First-principles data

Crystal, Case, Functional, Remark, Apparent activation energy relative to the gas-phase reactant [eV]
CH3OH(ad) → CH3O(ad) + H(ad) on EtCp/Ru(0001) (EtCp precoverage 1.9 × 10¹⁴ cm⁻²), 1.59 nm² cell, optB88-vdW//rev-vdW-DF2, the same calculation in rev-vdW-DF2 missed its lab check on clean surfaces' barriers; any barrier to entering the layer is left out, 0.01
surface reaction MoO2F2_ads → MoO2F_ads + F_ads on Mo(110) with 23.2 × 10¹⁴ cm⁻² of preadsorbed B, 1.12 nm² cell, RPBE//rev-vdW-DF2, -, 0.65